First-principles data

Cr4FeAl5 intermetallic [P4/mmm] by PBEsol => density 5.037 g/cm³, mean distance to the nearest neighbour 2.564 Å, lattice constant a 2.983 Å, lattice constant c 14.77 Å, mean distance from the Cr site to its 12 nearest neighbours 2.720 Å
Ge3SiC2 [Cm] by GFN1-xTB (tight binding) (remark: without LO-TO splitting) => highest zone-center phonon frequency 924 cm-1
chalcopyrite CdGeP2 [I-42d], +2.4% biaxial strain in the (110) plane by HSE06 => calculated smallest direct gap 1.505 eV, median energy of the optical transitions 4.674 eV, energy relative to the unstrained cell 11.34 meV/atom, mean in-plane stress, positive in tension 3.345 GPa; vs expt.: unstrained CdGeP2 (chalcopyrite, I-42d): band gap 1.72 eV
Ru2CuAl intermetallic [P4/mmm] by HSE06 (remark: doubtful) => mean Fermi velocity 6.540 10⁵ m/s